{"formula": "C54 TiSi2", "sg": "#70", "xc": "DFT (r2SCAN)", "compliances at 0 K (S11) [1/TPa]": 3.17, "compliances at 0 K (S22) [1/TPa]": 3.13, "compliances at 0 K (S33) [1/TPa]": 2.51, "compliances at 0 K (S12) [1/TPa]": -0.15, "compliances at 0 K (S13) [1/TPa]": -0.61, "compliances at 0 K (S23) [1/TPa]": -0.14}
{"formula": "trirutile-type NiTa2O6", "xc": "r2SCAN+U", "compliances at 0 K (S11 + S12) [1/TPa]": 3.05, "compliances at 0 K (S13) [1/TPa]": -1.14, "compliances at 0 K (S33) [1/TPa]": 3.35}
{"formula": "Cu4SnP10", "sg": "R3m", "xc": "DFT (r2SCAN)", "compliances at 0 K (S11 + S12) [1/TPa]": 6.11, "compliances at 0 K (S13) [1/TPa]": -0.60, "compliances at 0 K (S33) [1/TPa]": 5.53}
{"formula": "L-Mg2NF", "xc": "DFT (r2SCAN)", "compliances at 0 K (S11 + S12) [1/TPa]": 3.61, "compliances at 0 K (S13) [1/TPa]": -1.65, "compliances at 0 K (S33) [1/TPa]": 9.05}
{"formula": "CrB-type YSi", "sg": "Cmcm", "xc": "DFT (r2SCAN)", "compliances at 0 K (S11) [1/TPa]": 7.32, "compliances at 0 K (S22) [1/TPa]": 5.28, "compliances at 0 K (S33) [1/TPa]": 6.36, "compliances at 0 K (S12) [1/TPa]": -1.26, "compliances at 0 K (S13) [1/TPa]": -2.46, "compliances at 0 K (S23) [1/TPa]": -0.28}
{"formula": "Ba3V2O3S4", "sg": "P63", "xc": "DFT (r2SCAN)", "compliances at 0 K (S11 + S12) [1/TPa]": 11.1, "compliances at 0 K (S13) [1/TPa]": -3.84, "compliances at 0 K (S33) [1/TPa]": 13.9}
{"formula": "orthorhombic-I HfO2", "sg": "Pbca", "xc": "DFT (r2SCAN)", "compliances at 0 K (S11) [1/TPa]": 2.91, "compliances at 0 K (S22) [1/TPa]": 3.23, "compliances at 0 K (S33) [1/TPa]": 2.71, "compliances at 0 K (S12) [1/TPa]": -0.75, "compliances at 0 K (S13) [1/TPa]": -0.59, "compliances at 0 K (S23) [1/TPa]": -0.96}
{"formula": "rutile MgF2", "sg": "#136", "xc": "DFT (r2SCAN)", "compliances at 0 K (S11 + S12) [1/TPa]": 5.25, "compliances at 0 K (S13) [1/TPa]": -1.63, "compliances at 0 K (S33) [1/TPa]": 5.96}
{"formula": "ordered Hg0.5Cd0.5Te", "sg": "#115", "xc": "r2SCAN+rVV10", "compliances at 0 K (S11 + S12) [1/TPa]": 26.9, "compliances at 0 K (S13) [1/TPa]": -19.1, "compliances at 0 K (S33) [1/TPa]": 46.3}
{"formula": "nevskite (BiSe)", "xc": "r2SCAN+rVV10", "compliances at 0 K (S11 + S12) [1/TPa]": 13.5, "compliances at 0 K (S13) [1/TPa]": -9.35, "compliances at 0 K (S33) [1/TPa]": 42.3}
{"formula": "TiSn7O16", "sg": "Immm", "xc": "DFT (r2SCAN)", "compliances at 0 K (S11) [1/TPa]": 2.77, "compliances at 0 K (S22) [1/TPa]": 2.81, "compliances at 0 K (S33) [1/TPa]": 3.06, "compliances at 0 K (S12) [1/TPa]": 0.33, "compliances at 0 K (S13) [1/TPa]": -1.07, "compliances at 0 K (S23) [1/TPa]": -1.08}
{"formula": "3R-LaCuO2", "xc": "DFT (r2SCAN)", "compliances at 0 K (S11 + S12) [1/TPa]": 5.91, "compliances at 0 K (S13) [1/TPa]": -2.25, "compliances at 0 K (S33) [1/TPa]": 6.68}